{"formula": "HfVGaN", "sg": "P-3m1", "case": "neutral Hf-on-Ga antisite, 32-atom cell, from the pure elements", "xc": "PET-OMat-S (machine-learned potential)", "formation energy [eV]": 1.14}
{"formula": "ordered CdS₀.₇₅Te₀.₂₅", "sg": "P-4m2", "case": "neutral S vacancy (V_S) (site 1 of 2), 32-atom simulation cell, with respect to the elemental phases", "xc": "r²SCAN", "formation energy [eV]": 3.15}
{"formula": "Ga₆N₅Sb", "sg": "Pm", "case": "neutral N vacancy (V_N) (site 5 of 5), 24-atom simulation cell, with respect to the elemental phases", "xc": "HSE06", "remark": "doubtful: it includes the strain energy of another functional's geometry", "formation energy [eV]": 1.91}
{"formula": "TiRhCuAl", "sg": "F-43m", "case": "neutral Ti vacancy (V_Ti), 32-atom simulation cell, with respect to the elemental phases", "xc": "HSE06", "remark": "doubtful: it includes the strain energy of another functional's geometry", "formation energy [eV]": 1.92}
{"formula": "Zr6IrSb2", "sg": "P31m", "case": "neutral Sb-on-Zr antisite (14-fold site), 27-atom cell, from the pure elements", "xc": "GGA-PBEsol", "formation energy [eV]": 0.73}
{"formula": "Zr₃VC₂", "sg": "P6₃/mmc", "case": "neutral Zr self-interstitial (Zrᵢ), 36-atom simulation cell, with respect to the elemental phases", "xc": "r²SCAN", "remark": "not the ground state", "formation energy [eV]": -1.28}
{"formula": "WMnFe₄", "sg": "F-43m", "case": "neutral W vacancy (V_W), 24-atom simulation cell, with respect to the elemental phases", "xc": "TM", "remark": "doubtful: it includes the strain energy of another functional's geometry", "formation energy [eV]": 4.36}
{"formula": "Ca₂ScAg₃", "sg": "P4/mmm", "case": "neutral Sc self-interstitial (Scᵢ), 24-atom simulation cell, with respect to the elemental phases", "xc": "r²SCAN", "formation energy [eV]": 2.78}
{"formula": "MgYPt₂", "sg": "Fm-3m", "case": "neutral Y-on-Pt antisite (Y_Pt), 32-atom simulation cell, with respect to the elemental phases", "xc": "r²SCAN", "remark": "doubtful", "formation energy [eV]": 2.27}
{"formula": "LaRuGe", "sg": "P4/nmm", "case": "neutral interstitial H atom (Hᵢ), 24-atom simulation cell, with respect to the elemental phases", "xc": "r²SCAN+SOC", "formation energy [eV]": -0.66}
{"formula": "ordered MoS₁.₇₅Te₀.₂₅", "sg": "P3m1", "case": "neutral S vacancy (V_S) (site 3 of 7), 36-atom simulation cell, with respect to the elemental phases", "xc": "HSE06+D3(BJ)", "remark": "doubtful: it includes the strain energy of another functional's geometry", "formation energy [eV]": 3.95}
{"formula": "Ir₄Co", "sg": "C2/m", "case": "neutral Co-on-Ir antisite (Co_Ir), in the cobalt-rich limit, using a cell of 30 atoms", "xc": "SevenNet-0 (machine-learned potential)", "formation energy [eV]": 0.16}
{"formula": "Al3AsSb2", "sg": "I-4m2", "case": "neutral Sb-on-Al antisite (next to 2 As and 2 Sb), 54-atom cell, from the pure elements", "xc": "MACE-MPA-0 (machine-learned potential)", "formation energy [eV]": 1.28}
{"formula": "Ta2WMo2S10", "case": "neutral S vacancy (next to 3 Mo) in a sheet, 30-atom cell, from the pure elements", "xc": "r²SCAN", "formation energy [eV]": 3.00}
{"formula": "ordered Ge₀.₂₅Si₀.₇₅", "sg": "Pmm2", "case": "neutral Ge-on-Si antisite (Ge_Si) (next to 1 Ge and 3 Si), in the germanium-rich limit, using a cell of 32 atoms", "xc": "r²SCAN", "formation energy [eV]": 0.04}
{"formula": "Be2Cd2Zn3S7", "sg": "Cm", "case": "neutral S vacancy (next to 1 Be, 1 Cd and 2 Zn), 42-atom cell, from the pure elements", "xc": "SCAN+rVV10", "remark": "doubtful: it includes the strain energy of another functional's geometry", "formation energy [eV]": 3.75}
{"formula": "SrZn₂AlSi", "sg": "I4mm", "case": "neutral Sr vacancy (V_Sr), 25-atom simulation cell, with respect to the elemental phases", "xc": "r²SCAN", "remark": "doubtful", "formation energy [eV]": 3.30}
{"formula": "In2GaAlP4", "sg": "Pm", "case": "neutral Ga vacancy (site 1 of 2), 32-atom cell, from the pure elements", "xc": "GGA-PBEsol", "formation energy [eV]": 4.06}
{"formula": "ordered Sc₀.₄In₀.₆N", "sg": "R3m", "case": "neutral Sc vacancy (V_Sc) (site 2 of 2), 30-atom simulation cell, with respect to the elemental phases", "xc": "GGA-PBEsol", "formation energy [eV]": 10.11}
{"formula": "Zn₂V₃MnO₈", "sg": "C2/m", "case": "neutral O vacancy (Vac_O) (site 3 of 3), 28-atom simulation cell, with respect to the elemental phases", "xc": "HSE06", "remark": "doubtful: it includes the strain energy of another functional's geometry", "formation energy [eV]": 4.92}
{"formula": "ZnNbF6", "sg": "P312", "case": "neutral F interstitial, 24-atom cell, from the pure elements", "xc": "PET-MAD-S 1.6 (machine-learned potential)", "formation energy [eV]": -3.33}
{"formula": "CoCuAl₄", "sg": "P3m1", "case": "neutral Al vacancy (V_Al) (next to 12 Al), 24-atom simulation cell, with respect to the elemental phases", "xc": "PET-OMat-S (machine-learned potential)", "formation energy [eV]": 0.66}
{"formula": "NaO", "sg": "P6₃/mmc", "case": "neutral interstitial He atom (Heᵢ), in the oxygen-rich limit, using a cell of 32 atoms", "xc": "r²SCAN+D3(BJ)", "formation energy [eV]": 0.69}
{"formula": "Ag₃Al₅", "sg": "P4mm", "case": "neutral Ag vacancy (V_Ag) (site 3 of 3), in the aluminum-rich limit, using a cell of 32 atoms", "xc": "r²SCAN", "formation energy [eV]": 0.60}
{"formula": "Mg3Y3CuGe2", "sg": "P-62m", "case": "neutral H interstitial, 27-atom cell, from the pure elements", "xc": "PET-OMat-S (machine-learned potential)", "formation energy [eV]": -0.38}
{"formula": "Hf₂NbC₃", "sg": "P-3m1", "case": "neutral Hf vacancy (V_Hf), 24-atom simulation cell, with respect to the elemental phases", "xc": "PET-OMAD-S (machine-learned potential)", "formation energy [eV]": 8.20}
{"formula": "NbAu₂Ag", "sg": "Cm", "case": "neutral Nb vacancy (V_Nb), 36-atom simulation cell, with respect to the elemental phases", "xc": "r²SCAN+SOC", "remark": "doubtful: it includes the strain energy of another functional's geometry", "formation energy [eV]": 1.38}
{"formula": "Sr₃VSi₂O₈", "sg": "P-3m1", "case": "neutral Sr vacancy (Vac_Sr) (23-fold site), 42-atom simulation cell, with respect to the elemental phases", "xc": "MS0", "remark": "doubtful: it includes the strain energy of another functional's geometry", "formation energy [eV]": 2.84}
{"formula": "Ta₂NbN₃", "sg": "P6₃/mmc", "case": "neutral N vacancy (V_N) (next to 3 Nb and 3 Ta), 48-atom simulation cell, with respect to the elemental phases", "xc": "GGA-PBEsol", "formation energy [eV]": 3.60}
{"formula": "La2Fe2GeSi", "sg": "P4mm", "case": "neutral Fe vacancy, 24-atom cell, from the pure elements", "xc": "PET-OMat-S (machine-learned potential)", "formation energy [eV]": 0.99}
{"formula": "Mo12PtSi3", "sg": "Pmmm", "case": "neutral Mo vacancy (site 5 of 5), 32-atom cell, from the pure elements", "xc": "r²SCAN+SOC", "remark": "doubtful: it includes the strain energy of another functional's geometry", "formation energy [eV]": 2.67}
{"formula": "Cs₂Cu₃HfF₁₂", "sg": "R-3m", "case": "neutral Cu self-interstitial (Cuᵢ), 36-atom simulation cell, with respect to the elemental phases", "xc": "r²SCAN+D3(BJ)", "remark": "not the ground state; doubtful: it includes the strain energy of another functional's geometry", "formation energy [eV]": 1.72}